DFT results

DFT (r2SCAN) gives orthorhombic TaPd5 (space group Cmmm) a principal plasma energy ratio ħω_p,mid/ħω_p,max of 0.99, a flat-surface absorptance averaged over the solar spectrum of 40 %, a daylight transmittance at a film thickness of 10 nm of 13 %, a plasmonic figure of merit −ε′/ε″ at 633 nm of 0.00, a reflectance R at λ = 633 nm of 62 % and a difference in %R between polarizations (λ = 633 nm) of 1 points.
r2SCAN+rVV10 predicts that orthorhombic Ag3AsSe4 (space group Pmn2_1) has a mean atomic volume of 24.6 Å³ per atom.
r2SCAN+rVV10 predicts that the (10-12) surface of C40 TaSi2 has a work function Φ of 4.92 eV. Experimentally, TaSi2 (P6222) has a work function of 4.71 eV (298 K).
r2SCAN+U gives monoclinic GaVO4 (space group C2/m) a bulk modulus K of 161 GPa.